1. PbSi₅C₆ (space group P3m1), -1.6% equibiaxial strain in (10-10): GFN1-xTB (tight binding) calculated smallest direct gap 2.530 eV
2. B₂NP (space group R3m): PBE volume 8.9 Å³ per atom